Simulation summary

1. substitutional Zn on the Al site at the Σ5(310)[001] symmetric tilt grain boundary of CsCl-type NiAl, areal solute density 3.86 atoms/nm²: r²SCAN shortest Zn-Ni contact 2.45 Å, shortest Zn-Al contact 2.46 Å, shortest Zn–Zn interatomic distance 2.86 Å, Bader charge of the Zn solute -0.17 e, grain boundary expansion relative to the clean boundary, measured along the boundary normal -0.04 Å